Ag2BaO2 (No. 164), (11-22) facet by r2SCAN -> IP 4.68 eV
Be2SiO4 (R-3), (21-31) surface by r2SCAN+rVV10 -> IP 7.73 eV
aluminium arsenite (AlAsO3) (No. 148), (0001) facet by r2SCAN -> IP 6.00 eV
CuSbSe (Pbcn), (100) surface by r2SCAN -> IP 4.62 eV
VMgO3 (No. 63), (111) facet by r2SCAN -> IP 4.45 eV
rock-salt magnesium selenide (No. 225), (100) facet by r2SCAN -> IP 5.52 eV
Ti3GeO8 (No. 21), (101) facet by r2SCAN+U -> IP 7.37 eV
NaLa(CO3)2 (Pmc21), (110) surface by r2SCAN+rVV10 -> IP 5.51 eV
Ba3V2O8 (R-3m), (0001) surface by r2SCAN+rVV10 -> IP 4.74 eV
BeCsAsO4 (No. 33), (110) facet by r2SCAN -> IP 5.52 eV
magnesium tetraphosphide (MgP4) (No. 14), (100) facet by r2SCAN -> IP 4.19 eV
Ba2O(SO4) (C2/m), (001) surface by r2SCAN -> IP 5.35 eV
AlNaK2O3 (No. 12), (11-1) facet by r2SCAN -> IP 3.47 eV
Cd2HgMgS4 (No. 121), (102) facet by r2SCAN+rVV10 -> IP 6.27 eV
SrCa(O2)2 (C2), (10-1) surface by r2SCAN -> IP 4.72 eV
cubic cadmium difluoride, (111) facet by r2SCAN -> IP 8.61 eV; vs observed: CdF2 (Fm-3m): ionisation energy 11.7 eV (photoemission threshold, UPS)
MnZn3S4 (No. 121), (102) facet by r2SCAN+rVV10 -> IP 6.03 eV
monocalcium arsenate (CaH4As2O8) (No. 2), (010) facet by r2SCAN -> IP 7.66 eV
SnTi2O6 (No. 162), (10-11) facet by r2SCAN -> IP 7.66 eV
VMnCuO4 (No. 63), (010) facet by r2SCAN+U -> IP 6.31 eV
anti-Ruddlesden-Popper Bi2Ba4O, (001) facet by r2SCAN+rVV10 -> IP 3.07 eV
beta-potassium silyl (No. 62), (210) facet by r2SCAN -> IP 4.39 eV
MgTeO4 (No. 13), (010) facet by r2SCAN -> IP 7.64 eV
InNaSe2 (No. 166), (10-14) facet by r2SCAN+rVV10 -> IP 5.43 eV
hydrated lime (Ca(OH)2) (No. 14), (110) facet by r2SCAN+rVV10 -> IP 5.12 eV
α-sodium aluminium hydride, (001) facet by r2SCAN -> IP 6.78 eV
ScInTe3 (C2/m), (20-1) surface by r2SCAN -> IP 5.34 eV
Zn3Te2S (No. 156), (11-20) facet by r2SCAN+rVV10 -> IP 5.56 eV
ScRbS2 (No. 166), (10-14) facet by r2SCAN -> IP 4.63 eV
strontium selenite (SrSeO3) (No. 11), (001) facet by r2SCAN -> IP 5.86 eV
LiMgSbO4 (P4122), (001) surface by r2SCAN+rVV10 -> IP 6.83 eV
MnNiF6 (No. 148), (01-12) facet by r2SCAN+U -> IP 9.58 eV